{"compound": "Cd7HgSe7Te", "space_group": "P3m1", "method": "r²SCAN", "average volume per atom [Å³/atom]": 29.8}
{"compound": "trigonal BaRhO₆I", "space_group": "P312", "system": "under an applied pressure of 10 GPa", "method": "HSE", "remark": "doubtful: two programs disagree under PBEsol", "average volume per atom [Å³/atom]": 13.9}